Calculated properties

| crystal | case | functional | remark | quadrupole coupling C_Q of ²H [MHz] | field-gradient asymmetry η |
|---|---|---|---|---|---|
| amorphous InGaZnO4 | H atom (of a hydroxyl; nearest O at 1.003 and 1.52 Å; its O has Ga at 1.83 Å (which has 4 O), Zn at 1.97 Å (4 O)) at interstitial H (charge -1; as a hydroxyl; nearest metals Zn at 2.4 Å, Ga at 2.5 Å, Ga at 2.5 Å, In at 2.7 Å and Zn at 3.2 Å) | HSE06 on r2SCAN geometries | such values missed their lab check, which had only other elements; a learned potential made the glass; metals trap two of the electrons, and in HSE06 such forms are almost never as stable as charge +1; includes a lasting rearrangement of the glass | 0.180 | 0.05 |